Calculated properties

Calculations on a N dopant on an O site (site 2 of 5) in GeSiO4 in C2 (site fraction 1/24) with GGA-PBEsol yield a net magnetic moment of the simulation cell (spin only) of 1 Bohr magnetons.
Calculations on Sb substituting for S in Cd4SSeTe2 in Pm (1 in 4) with r²SCAN (remark: doubtful) yield a net magnetic moment of the simulation cell (spin only) of 0.500 Bohr magnetons and a maximum atom-resolved spin moment of 0.091 Bohr magnetons.
Calculations on P substituting for O (site 1 of 6) in LaGd3O6 in Pm (1 in 18) with GGA-PBE yield a net magnetic moment of the simulation cell (spin only) of 64 Bohr magnetons and a maximum atom-resolved spin moment of 6.800 Bohr magnetons.
Calculations on a neutral vacancy on the Sn sublattice (6-fold site) in Sn2SO3 in R-3m (cell size N_atoms = 24) with r²SCAN yield a net magnetic moment of the simulation cell (spin only) of 4.002 Bohr magnetons and a maximum atom-resolved spin moment of 0.634 Bohr magnetons.
Calculations on Bi substituting for Te (site 1 of 4) in Cd5STe4 in Cm (1 in 12) with GGA-PBE (remark: doubtful: the moment doesn't fit the electron count, so bands are partly filled on this k-mesh) yield a net magnetic moment of the simulation cell (spin only) of 0.558 Bohr magnetons and a maximum atom-resolved spin moment of 0.129 Bohr magnetons.
Calculations on a neutral vacancy on the Ga sublattice (site 1 of 2) in defect chalcopyrite manganese thiogallate (cell size N_atoms = 35) with GGA-PBEsol yield a net magnetic moment of the simulation cell (spin only) of 22 Bohr magnetons and a maximum atom-resolved spin moment of 4.036 Bohr magnetons.
Calculations on W substituting for Nb in ferroelectric LiNbO3 in R3c (1 in 8) with LDA (remark: doubtful) yield a net magnetic moment of the simulation cell (spin only) of 0.330 Bohr magnetons and a maximum atom-resolved spin moment of 0.067 Bohr magnetons.
Calculations on a neutral H interstitial in InGa2P3 in I-4m2 (30-atom cell) with GGA-PBEsol (remark: doubtful: the moment doesn't fit the electron count, so bands are partly filled on this k-mesh) yield a net magnetic moment of the simulation cell (spin only) of 0.823 Bohr magnetons and a maximum atom-resolved spin moment of 0.124 Bohr magnetons.
With GGA-PBE, we obtain for a neutral F interstitial in ZnZrF6 in Fm-3m (32-atom cell) a net magnetic moment of the simulation cell (spin only) of 1 Bohr magnetons and a maximum atom-resolved spin moment of 0.459 Bohr magnetons.
Calculations on a Li dopant on a Mg site (site 3 of 5) in Mg7ZnO8 in P2/m (7.14% Li-doped) with PBEsol0 yield a net magnetic moment of the simulation cell (spin only) of 1 Bohr magnetons and a maximum atom-resolved spin moment of 0.168 Bohr magnetons.
With PBE+D3(BJ), we obtain for a neutral interstitial H atom in ZrHfS2Se2 in P-3m1 (cell size N_atoms = 24) (remark: doubtful: the moment doesn't fit the electron count, so bands are partly filled on this k-mesh) a net magnetic moment of the simulation cell (spin only) of 0.556 Bohr magnetons and a maximum atom-resolved spin moment of 0.080 Bohr magnetons.
Calculations on a vanadium dopant on a Te site in Na2Cu2TeO6 in C2/m (site fraction 1/4) with HSE yield a net magnetic moment of the simulation cell (spin only) of 1 Bohr magnetons and a maximum atom-resolved spin moment of 0.732 Bohr magnetons.
With r²SCAN, we obtain for a neutral Hf vacancy in Y2Hf2O7 in C2/m (33-atom cell) a net magnetic moment of the simulation cell (spin only) of 4 Bohr magnetons and a maximum atom-resolved spin moment of 0.826 Bohr magnetons.
With HSE06+D3(BJ), we obtain for a neutral vacancy on the As sublattice in indium(III) arsenide (cell size N_atoms = 32) (remark: doubtful) a net magnetic moment of the simulation cell (spin only) of 1 Bohr magnetons.
Calculations on a neutral Zn antisite on the Se site (next to 1 Mg and 3 Zn) in Cd3MgZn2S4Se2 in P3m1 (cell size N_atoms = 36) with r2SCAN+D4 (remark: doubtful) yield a net magnetic moment of the simulation cell (spin only) of 0.459 Bohr magnetons and a maximum atom-resolved spin moment of 0.045 Bohr magnetons.
With rVV10, we obtain for a neutral vacancy (site 2 of 2) in hexagonal graphite (carbon) (+3% biaxial strain in the (0001) plane, 48-atom supercell) (remark: doubtful: the moment doesn't fit the electron count, so bands are partly filled on this k-mesh) a net magnetic moment of the simulation cell (spin only) of 2.135 Bohr magnetons and a maximum atom-resolved spin moment of 0.218 Bohr magnetons.
Calculations on a Bi dopant on a Sn site in Mg2SnSe3 in Immm (site fraction 1/5) with LDA (remark: doubtful) yield a net magnetic moment of the simulation cell (spin only) of 0.069 Bohr magnetons and a maximum atom-resolved spin moment of 0.023 Bohr magnetons.
With GGA-PBEsol, we obtain for a N dopant on an O site (next to 2 Hf and 1 Sn) in HfSnO4 in Cmmm (12.5% N-doped, -0.8% (010) epitaxial strain ({110} in tetragonal indexing)) a net magnetic moment of the simulation cell (spin only) of 1 Bohr magnetons and a maximum atom-resolved spin moment of 0.522 Bohr magnetons.
Calculations on a vanadium dopant on a Ti site (site 1 of 2) in HfZrTi2O8 in Cmm2 (12.5% V-doped) with r²SCAN yield a net magnetic moment of the simulation cell (spin only) of 1 Bohr magnetons and a maximum atom-resolved spin moment of 0.805 Bohr magnetons.
Calculations on a neutral Te antisite on the Cr site in a sheet of GeCrTe3 (cell size N_atoms = 30) with LDA yield a net magnetic moment of the simulation cell (spin only) of 14 Bohr magnetons and a maximum atom-resolved spin moment of 2.866 Bohr magnetons.
With GGA-PBE, we obtain for a neutral Co vacancy in TaNbCo4 in F-43m (24-atom cell) (remark: doubtful) a net magnetic moment of the simulation cell (spin only) of 0.003 Bohr magnetons, a maximum atom-resolved spin moment of 0.000 Bohr magnetons and a spin polarization ratio near the Fermi energy of -5.04 %.
With GGA-PBEsol, we obtain for a neutral vacancy on the Ti sublattice in TiSiC2 in R3m (cell size N_atoms = 28) a net magnetic moment of the simulation cell (spin only) of 2 Bohr magnetons and a maximum atom-resolved spin moment of 0.345 Bohr magnetons.
Calculations on a Ge dopant on a P site in K2Pb2PSb in P3m1 (site fraction 1/4) with PBEsol0 (remark: doubtful: the moment doesn't fit the electron count, so bands are partly filled on this k-mesh) yield a net magnetic moment of the simulation cell (spin only) of 0.503 Bohr magnetons and a maximum atom-resolved spin moment of 0.126 Bohr magnetons.
With AM05, we obtain for a neutral vacancy on the Na sublattice (site 1 of 3) in Na5ReO6 in C2/m (cell size N_atoms = 36) a net magnetic moment of the simulation cell (spin only) of 1 Bohr magnetons and a maximum atom-resolved spin moment of 0.148 Bohr magnetons.